| compound | symmetry | system | method | result |
|---|---|---|---|---|
| Cs2NiO2 | I4/mmm | - | r2SCAN+U | bulk modulus K 26 GPa |
| Ba3Ni2O6 | I4/mmm | - | r2SCAN meta-GGA | cell volume per atom 14.9 Å³/atom |
| LuInO3 | Ibca | - | r2SCAN meta-GGA | heat of formation -2.83 eV per atom |
| fluorite-type PtSn2 (110) | Fm-3m | - | r2SCAN meta-GGA | E_surf 0.65 J m-2 |
| BiWO4 | Cmcm | - | HSE06 hybrid DFT | calculated energy gap 0.00 eV |
| K2Ga4O7 | P21/c | (10-2) surface | r2SCAN+rVV10 | ionization energy (IE) calculated with a semilocal XC functional 6.83 eV; χ (semilocal DFT) 3.59 eV |
| Pb2TeO5 | C2/c | (100) surface | r2SCAN meta-GGA | χ (semilocal DFT) 3.04 eV; ionization energy (IE) calculated with a semilocal XC functional 5.74 eV |
| Gd4Mo4O11 | Pbam | - | r2SCAN+U | formation energy of a surface O vacancy 4.79 eV |